First-principles data

FrCsPb2F6 in Fm-3m, cubic, -1.6% (111) biaxial strain by DFT-PBEsol (remark: without LO-TO splitting) -> top optical phonon 425 cm-1
distrontium cuprate in Immm, orthorhombic, -1.2% (001) biaxial strain by DFT (r2SCAN) (remark: without LO-TO splitting) -> top optical phonon 560 cm-1
CaAg2In in Fm-3m by DFT (LDA) (remark: without LO-TO splitting) -> top optical phonon 213 cm-1
In2Ga3P2As3 in Imm2, orthorhombic, +2% (001) biaxial strain by hybrid DFT (HSE06) (remark: without LO-TO splitting) -> top optical phonon 342 cm-1
MgSc2Se4 in R-3m by PET-OMAD-S+D3(BJ) (machine-learned potential) (remark: without LO-TO splitting) -> top optical phonon 363 cm-1
Al2B2P3Sb in R3m, rhombohedral by DFT-PBEsol (remark: without LO-TO splitting) -> top optical phonon 742 cm-1
HgCd4STe4 in R3m, rhombohedral, ε_biax = +1.6% in the (0001) plane, all other strains zero by MACE-MPA-0 (machine-learned potential) (remark: without LO-TO splitting) -> top optical phonon 240 cm-1
Mg2Zn3Al in R-3m, rhombohedral by DFT-PBEsol (remark: without LO-TO splitting) -> top optical phonon 348 cm-1
SnGe in Imm2, orthorhombic by DFT (LDA) (remark: without LO-TO splitting) -> top optical phonon 253 cm-1
NaBiS2 in R3m by DFT-PBEsol (remark: without LO-TO splitting) -> top optical phonon 256 cm-1
Pb2HgSSe2 in P3m1, trigonal by DFT (r2SCAN) (remark: without LO-TO splitting) -> top optical phonon 245 cm-1
β1-Cu3Al, uniaxial strain ∥ [001]: +2%, transverse dimensions constant by DFT (r2SCAN) (remark: without LO-TO splitting) -> top optical phonon 291 cm-1
Cd2Hg2ZnS5 in R3m, rhombohedral, -0.75% (0001) biaxial strain by Stillinger-Weber (force field) (remark: without LO-TO splitting) -> top optical phonon 442 cm-1
VOCl2Br in C2/m, monoclinic by rVV10 (remark: without LO-TO splitting) -> top optical phonon 390 cm-1
NaAcSbH in P-6m2, +1% uniaxial strain along [0001] by DFT (r2SCAN) (remark: without LO-TO splitting) -> top optical phonon 822 cm-1
K2SnGeTe4 in Fmm2, orthorhombic by DFT-PBEsol (remark: without LO-TO splitting) -> top optical phonon 220 cm-1